Within DFT-PBEsol, HfNi2Si3 in P-4m2 (remark: without LO-TO splitting) is found to have a highest-frequency Γ mode without LO–TO splitting of 366 cm-1.
Within DFT-HSE06, NbPt2 in Immm is found to have a near-Fermi-level density of states (DOS, window half-width ≈ 0.4 eV) of 0.449 states/eV per atom.
CaO in F-43m was studied in DFT-PBEsol, where its total (electronic + ionic) dielectric constant equals 7.0. Experiment gives CaO (NaCl type, Fm-3m) a static permittivity of 11.8.
Ag3BaSi in R3m was studied in PBEsol+SOC, where its near-Fermi-level density of states (DOS, window half-width ≈ 0.2 eV) equals 0.355 states/eV per atom.
Within DFT-PBEsol, Ge2NiPd2Ru in P-4m2 (+1.5% [001] uniaxial strain) is found to have a near-Fermi-level density of states (DOS, window half-width ≈ 0.2 eV) of 0.789 states/eV per atom, an energy relative to the unstrained structure of 1.603 meV/atom and a uniaxial stress (+ tensile, − compressive) of 2.418 GPa.
Ba7Si16Sr in Pm was studied in DFT-r2SCAN, where its mean Ba–neighbor distance (9 nearest neighbors) equals 3.486 angstrom and its mean Sr–neighbor distance (9 nearest neighbors) equals 3.438 angstrom.
HfI6Ru in P-31m was studied in DFT (LDA), where its cell volume per atom equals 33.1 Å³ per atom.
Within MACE-MPA-0 (machine-learned potential), AsIn3NSb in P3m1 (+0.5% [1-100] uniaxial strain) is found to have a cell volume per atom of 26.7 Å³ per atom.